DFT results

DFT (PBEsol) predicts that B2 RuSi has a room-temperature resistivity of 4.2 micro-ohm cm. DFT (r2SCAN) gives LaScSe2 (R3m, no. 160) (remark: doubtful) a room-temperature resistivity of 43.3 micro-ohm cm. DFT (PBEsol) gives MgAuAl (Cmcm, no. 63) a room-temperature resistivity of 12.6 micro-ohm cm. DFT (r2SCAN) gives HfTi5N6 (P-6m2, no. 187) a room-temperature resistivity of 22.9 micro-ohm cm. DFT (r2SCAN) predicts that CaLa2InN (P4/mmm, no. 123) (remark: doubtful) has a room-temperature resistivity of 88.9 micro-ohm cm. DFT (r2SCAN) predicts that TiNbSnC (P-3m1, no. 164) has a room-temperature resistivity of 21.8 micro-ohm cm. DFT (r2SCAN) predicts that MoAs (P4/nmm, no. 129) (lattice parameters set to MoSi values) has a room-temperature resistivity of 11.3 micro-ohm cm. DFT (PBEsol) predicts that ZrTi2Si2 (P4/mbm) has a room-temperature resistivity of 22.8 micro-ohm cm. DFT (r2SCAN) gives Zr2InN (R-3m, no. 166) a room-temperature resistivity of 30.8 micro-ohm cm. DFT (PBEsol) gives cubic ZrN (uniaxial [111] strain of -1.5%) a room-temperature resistivity of 11.1 micro-ohm cm. In experiments on unstrained ZrN (cubic (A1), Fm-3m), the resistivity is 13.6 μΩ cm. DFT (PBEsol) predicts that CaRh2GaGe (I4mm, no. 107) has a room-temperature resistivity of 15.9 micro-ohm cm. DFT (PBEsol) gives PtNiCuAl3 (P4mm, no. 99) a room-temperature resistivity of 12.8 micro-ohm cm.